{"compound": "Bi2O2S", "space_group": "Pnnm", "method": "r2SCAN meta-GGA", "average on-site force constant of Bi [N/m]": 147, "average on-site force constant of O [N/m]": 136, "average on-site force constant of S [N/m]": 52}
{"compound": "CoZrSi", "space_group": "Pnma", "method": "r2SCAN meta-GGA", "average on-site force constant of Zr [N/m]": 177, "average on-site force constant of Co [N/m]": 147, "average on-site force constant of Si [N/m]": 195}